An O atom (bonded to 3 In; 2.96 Å from the defect) at an O vacancy holding one H (charge +1; as H on metal; the missing O was bonded to 3 In; nearest metals In at 1.7 Å, In at 2.0 Å, In at 3.3 Å, Zn at 3.5 Å and In at 3.6 Å) in amorphous oxide of In and Zn in the atomic ratio 2:1 was studied in HSE06 on r2SCAN geometries (remark: such values missed their lab check; a learned potential made the glass; includes a lasting rearrangement of the glass), where its C_Q(¹⁷O) equals 4.76 MHz. An O atom (bonded to 1 In, 1 Ga and 1 Zn; 3.62 Å from the defect) at interstitial H (charge +1; as a hydroxyl; nearest metals Ga at 2.2 Å, Zn at 2.3 Å, Zn at 2.3 Å, Zn at 2.7 Å and Zn at 2.8 Å) in In-Ga-Zn oxide (amorphous, 1:3:6 metal atomic ratio) was studied in HSE06 on r2SCAN geometries (remark: such values missed their lab check; a learned potential made the glass; includes a lasting rearrangement of the glass; the sign means little, as η is near 1), where its C_Q(¹⁷O) equals 4.57 MHz. Within r2SCAN with semicore states, an O atom (bonded to 3 Ga at 1.78 to 2.09 Å) in amorphous oxide of Ga and Zn in the atomic ratio 5:1 (non-defective cell, melt-quench realization 3) (remark: such values missed their lab check; a learned potential made the glass) is found to have a C_Q(¹⁷O) of 5.90 MHz. An O atom (bonded to 2 Ga and 1 Zn at 1.83 to 1.97 Å) in amorphous In-Ga-Zn oxide (In:Ga:Zn = 1:3:2) (defect-free, quenched sample 6) was studied in r2SCAN with semicore states (remark: such values missed their lab check; a learned potential made the glass), where its C_Q(¹⁷O) equals 4.68 MHz. Within LAK on r2SCAN geometries, an O atom (bonded to 3 In and 1 Ga; 2.43 Å from the defect) at an O vacancy holding one H (charge -1; as H on metal; the missing O was bonded to 2 In and 1 Ga; nearest metals Ga at 1.5 Å, In at 2.0 Å, In at 2.6 Å, In at 3.2 Å and Ga at 3.2 Å) in amorphous In-Ga oxide (In:Ga = 2:1) (remark: such values missed their lab check; a learned potential made the glass; it may ionize in a larger cell; metals trap two of the electrons, and in HSE06 such forms are almost never as stable as charge +1) is found to have a C_Q(¹⁷O) of 2.27 MHz. Within LAK on r2SCAN geometries, an O atom (bonded to 2 Ga and 2 Zn; 3.32 Å from the defect) at an O vacancy holding two H (charge +2; as one H on metal and a hydroxyl; the missing O was bonded to 2 Ga and 1 Zn; nearest metals Ga at 1.5 Å, Zn at 2.4 Å, Ga at 2.5 Å, Zn at 3.1 Å and Zn at 3.3 Å) in amorphous Ga-Zn oxide (Ga:Zn = 1:1) (remark: such values missed their lab check; a learned potential made the glass) is found to have a C_Q(¹⁷O) of 2.70 MHz. Within HSE06 on r2SCAN geometries, an O atom (bonded to 2 Ga and 1 Zn; 2.62 Å from the defect) at interstitial H (charge -1; as a hydroxyl; nearest metals Ga at 2.4 Å, Zn at 2.7 Å, Ga at 2.8 Å, Ga at 3.0 Å and Ga at 3.0 Å) in amorphous oxide of Ga and Zn in the atomic ratio 2:1 (remark: such values missed their lab check; a learned potential made the glass; metals trap two of the electrons) is found to have a C_Q(¹⁷O) of 5.61 MHz. Within HSE06 on r2SCAN geometries, an O atom (bonded to 1 Ga and 2 Zn; 3.73 Å from the defect) at an O vacancy (charge +2; the missing O was bonded to 1 Ga and 2 Zn; nearest metals Zn at 2.0 Å, Ga at 2.0 Å, Zn at 2.2 Å, Ga at 3.2 Å and Zn at 3.2 Å) in amorphous oxide of Ga and Zn in the atomic ratio 1:2 (remark: such values missed their lab check; a learned potential made the glass; includes a lasting rearrangement of the glass) is found to have a C_Q(¹⁷O) of 5.60 MHz. An O atom (bonded to 1 In and 2 Ga; 3.63 Å from the defect) at interstitial H (charge -1; as a hydroxyl; nearest metals Zn at 2.6 Å, In at 2.7 Å, Ga at 3.4 Å, Ga at 3.5 Å and Zn at 3.6 Å) in low-density amorphous InGaZnO$_4$ (5.24 g/cm³) was studied in HSE06 on r2SCAN geometries (remark: such values missed their lab check; a learned potential made the glass; metals trap two of the electrons, and in HSE06 such forms are almost never as stable as charge +1; includes a lasting rearrangement of the glass), where its C_Q(¹⁷O) equals 4.73 MHz. Within HSE06 on r2SCAN geometries, an O atom (bonded to 2 In and 2 Zn; 3.21 Å from the defect) at an O vacancy (charge +2; the missing O was bonded to 4 In; nearest metals In at 2.6 Å, In at 2.7 Å, In at 2.7 Å, In at 2.8 Å and Zn at 3.4 Å) in amorphous oxide of In and Zn in the atomic ratio 1:1 (remark: such values missed their lab check; a learned potential made the glass; includes a lasting rearrangement of the glass) is found to have a C_Q(¹⁷O) of -2.64 MHz. An O atom (bonded to 1 In, 1 Ga and 2 Zn; 3.27 Å from the defect) at an O vacancy with one H 2.2 Å away (charge -1; as H on metal; the missing O was bonded to 2 In and 1 Zn; the metals nearest to the vacant site are In at 1.6 Å, Zn at 1.7 Å, In at 2.4 Å, Ga at 3.3 Å and In at 3.5 Å) in In-Ga-Zn oxide (amorphous, 3:1:1 metal atomic ratio) was studied in r²SCAN (remark: such values missed their lab check; a learned potential made the glass; it may ionize in a larger cell; metals trap two of the electrons, and in HSE06 such forms are almost never as stable as charge +1), where its C_Q(¹⁷O) equals -1.71 MHz and its electric-field-gradient (EFG) asymmetry η equals 0.80. An O atom (bonded to 3 In and 1 Zn at 1.96 to 2.24 Å) in In-Ga-Zn oxide (amorphous, 1:2:1 metal atomic ratio) (non-defective cell, melt-quench realization 5) was studied in r2SCAN with semicore states (remark: such values missed their lab check; a learned potential made the glass), where its C_Q(¹⁷O) equals -2.05 MHz.